r²SCAN run on YZn10Ga2 in Fmmm finished: interband ε2 at 3 eV = 18, interband ε2 at 5 eV = 4.1
r²SCAN run on MgNiCu4Zn2 in P4/mmm finished: shortest Cu–Zn bond length = 2.51 Å, shortest Ni–Cu bond length = 2.51 Å, shortest Mg–Cu bond length = 2.64 Å
r²SCAN run on CaMnAs2 in Fmm2 finished: calculated electronic band gap = 0.0 eV
r²SCAN run on NiPdZn2 in Fm-3m finished: shortest Ni–Zn bond length = 2.55 Å, shortest Pd–Zn bond length = 2.55 Å